titanium tungsten silicide (TiWSi4) (F222, No. 22), Vac_Ti^× center, 36-atom supercell
functional: DFT (PBEsol)
D(E) averaged from about 0.4 eV below to about 0.4 eV above EF: 0.318 states/eV per atom

gallium antimonide (GaSb) (I-4m2, No. 119)
functional: r2SCAN meta-GGA
D(E) averaged from about 0.4 eV below to about 0.4 eV above EF: 0.363 states/eV per atom

cubic perovskite MoBaO3 (Pm-3m, No. 221), N_O center, dopant: N, 16.7%
functional: SCAN
D(E) averaged from about 0.4 eV below to about 0.4 eV above EF: 0.352 states/eV per atom

CoNi3Si8 (Pmmm), Sn substituting for Si (next to 1 Co and 3 Ni), 1 in 16
functional: DFT (PBE)
D(E) averaged from about 0.4 eV below to about 0.4 eV above EF: 0.228 states/eV per atom

hafnium tungsten aluminum carbide (Hf3WAl2C2) (P3m1, No. 156), B_C center (next to 3 Hf and 3 W), on 1 of 8 sublattice sites
functional: r2SCAN+rVV10
D(E) averaged from about 0.4 eV below to about 0.4 eV above EF: 0.329 states/eV per atom

hafnium zirconium nitride (HfZrN2) (Pm, No. 6), Vac_Hf^× center (site 3 of 3), 24-atom supercell
functional: DFT-LDA
D(E) averaged from about 0.4 eV below to about 0.4 eV above EF: 0.261 states/eV per atom

WNbSe2Te2 (P3m1, No. 156)
functional: DFT (PBEsol)
remark: doubtful
D(E) averaged from about 0.4 eV below to about 0.4 eV above EF: 0.452 states/eV per atom

cobalt gold silicide (CoAuSi2) (Pmn21, No. 31), Si_Au^× center, 32-atom supercell
functional: r2SCAN meta-GGA
D(E) averaged from about 0.4 eV below to about 0.4 eV above EF: 0.374 states/eV per atom